Crystal & Symmetry & System & Method & Remark & ΔE$_{f}$ [eV] \\
\hline
V$_{2}$ZnN & R$\bar{3}$m, #166 & neutral missing N atom, 28-atom cell, from the pure elements & OFR2 & doubtful: it includes the strain energy of another functional's geometry & 3.19 \\
AlGa & R-3m & neutral Al vacancy, under -1.5% of biaxial strain in the (0001) plane ({111} on the underlying cubic axes), 32-atom cell, Al-rich & PET-MAD-S 1.6 (machine-learned potential) & - & 0.15 \\
Ga$_{2}$Al$_{2}$N$_{3}$P & Cmm2, #35 & neutral Al antisite on the Ga site, 32-atom cell, from the pure elements & r²SCAN & - & -1.38 \\
InGa$_{2}$AlAs$_{4}$ & Pmm2, #25 & neutral Al antisite on the In site, 32-atom cell, from the pure elements & r2SCAN+D4 & - & -0.54 \\
Mg$_{14}$MnGa & P$\bar{6}$m2, #187 & neutral Mn antisite on the Mg site (next to 2 Ga and 10 Mg), 48-atom cell, from the pure elements & LDA & doubtful: it includes the strain energy of another functional's geometry & 1.65 \\
PtSbAs & P2$_{1}$3, #198 & neutral Sb antisite on the As site, 48-atom cell, from the pure elements & PET-OMAD-S+D3(BJ) (machine-learned potential) & - & 0.20 \\
Sn5SiGe6 & P1 & neutral Ge-on-Sn antisite (next to 1 Ge, 2 Si and 1 Sn), 24-atom cell, from the pure elements & LDA & doubtful: it includes the strain energy of another functional's geometry & 0.05 \\
GeTe & - & neutral Te vacancy in a sheet, 32-atom cell, Te-rich & r²SCAN & - & 2.26 \\
ZrNb$_{3}$V$_{8}$ & P3m1, #156 & neutral missing Nb atom (next to 3 Nb, 12 V and 1 Zr), 36-atom cell, from the pure elements & PBEsol & - & 5.43 \\
La$_{2}$AgGa$_{2}$ & C2/m, #12 & neutral interstitial B, 30-atom cell, from the pure elements & HSE06 & doubtful: it includes the strain energy of another functional's geometry & 1.29 \\
Sc$_{2}$S$_{3}$ & R$\bar{3}$, #148 & neutral missing Sc atom (site 3 of 3), 30-atom cell, S-rich & PBEsol & doubtful & 3.74 \\
Cu4GaTe5 & Cm & neutral Ga-on-Cu antisite (site 1 of 4), 30-atom cell, from the pure elements & PBEsol & - & -0.70 \\
Cu$_{2}$PtC$_{6}$N$_{8}$H$_{6}$ & P$\bar{3}$m1, #164 & neutral C antisite on the Cu site, 69-atom cell, from the pure elements & HSE06+D3(BJ) & doubtful: it includes the strain energy of another functional's geometry & 8.62 \\
CdHg$_{4}$S$_{2}$Se$_{3}$ & Imm2, #44 & neutral missing Hg atom (site 1 of 4), 30-atom cell, from the pure elements & PBEsol & - & 2.39 \\
Ba$_{2}$CaTaO$_{6}$ & C2/m, #12 & neutral Ba self-interstitial, 30-atom cell, from the pure elements & PBEsol & - & 0.69 \\
In8N3P2As3 & Pm & neutral N vacancy (site 2 of 3), 32-atom cell, from the pure elements & r2SCAN+D3(BJ)-ATM & - & 0.50 \\
NbW$_{3}$SSe$_{7}$ & Pm, #6 & neutral missing Se atom (site 2 of 7), 24-atom cell, from the pure elements & r²SCAN & doubtful: it includes the strain energy of another functional's geometry & 3.27 \\
Pt$_{3}$Ni$_{4}$Ge$_{4}$ & P3m1, #156 & neutral missing Ni atom (next to 6 Ge, 3 Ni and 4 Pt), 33-atom cell, from the pure elements & SevenNet-l3i5 (machine-learned potential) & - & 0.37 \\
Ti$_{4}$MoAl$_{3}$ & P4/mmm, #123 & neutral missing Ti atom, 32-atom cell, from the pure elements & PBEsol & - & 1.86 \\
Mg$_{3}$Cd$_{2}$Zn$_{3}$O$_{8}$ & P3m1, #156 & neutral missing Zn atom (site 2 of 3), 48-atom cell, from the pure elements & PBEsol+D3(BJ) & doubtful: it includes the strain energy of another functional's geometry & 6.21 \\
Fe$_{2}$Co$_{2}$PtNi$_{3}$ & Pmm2, #25 & neutral missing Co atom (next to 2 Co, 4 Fe, 4 Ni and 2 Pt), 32-atom cell, from the pure elements & MACE-MPA-0 (machine-learned potential) & - & 1.56 \\
Ti$_{4}$Co$_{3}$Pd & R$\bar{3}$m, #166 & neutral missing Pd atom, 32-atom cell, from the pure elements & PET-OMat-S (machine-learned potential) & - & 1.02 \\
CaLaIr & Pnma, #62 & neutral missing Ir atom, 24-atom cell, from the pure elements & PET-OMat-S (machine-learned potential) & - & 1.79 \\
LiMnSb & P4/nmm, #129 & neutral Mn antisite on the Sb site, 24-atom cell, from the pure elements & HSE06 & doubtful: it includes the strain energy of another functional's geometry & 4.65 \\